## β-silver metavanadate (Cm)
derived from r2SCAN and from the RPA on the volume (on r2SCAN's orbitals) results
RPA contraction: -1.3 %

## InBi$_{3}$Se$_{6}$ (R3m)
r2SCAN+rVV10 results
D$_{calc}$: 7.18 g/cm3
E$_{hull}$ (compound itself excluded from the hull): 4 meV atom⁻¹
cohesive energy of the solid: 3.14 eV atom⁻¹